Calculated properties

Cl-terminated Si(100)-(2×1) (one Cl per dimer atom), one impact of a neutral 5 eV F atom, 0° incidence, line of flight 1.91 Å from Si located 1.2 Å under the top and 0.14 Å from Si located 2.5 Å under the top, surface temperature 0 K
functional: r2SCAN molecular dynamics
remark: one trajectory, not a mean
maximum depth d_max of F below the topmost host atom (negative above it): 1.24 angstrom
distance of closest approach between the projectile and any Cl atom: 2.58 angstrom
distance of closest approach between the projectile and any Si atom: 1.37 angstrom

pristine Cu(111), one impact of a neutral 25 eV F atom, θ = 0°, trajectory passing 0.71 Å from one outermost Cu and 1.90 Å from a second outermost Cu, substrate at 0 K
functional: RPBE molecular dynamics
remark: not checked against measurements; one trajectory, not a mean
maximum depth d_max of F below the topmost host atom (negative above it): -0.52 angstrom
maximum energy imparted to any substrate atom: 10.07 eV